Computed values

Y3Mg3CuSn2 (P-62m, No. 189) by r2SCAN meta-GGA → hyperbolic bandwidth 0.13 eV, average imaginary part of the interband relative permittivity (800–2500 nm) 27
BaMgRhIn3 (Pmma, No. 51) by r2SCAN meta-GGA → hyperbolic bandwidth 0.00 eV, average imaginary part of the interband relative permittivity (800–2500 nm) 30
Ca2LaAg6 (P6/mmm) by r2SCAN meta-GGA → hyperbolic bandwidth 0.00 eV, average imaginary part of the interband relative permittivity (800–2500 nm) 28
TaV2Rh (P42/mmc) by r2SCAN meta-GGA → hyperbolic bandwidth 0.00 eV, average imaginary part of the interband relative permittivity (800–2500 nm) 68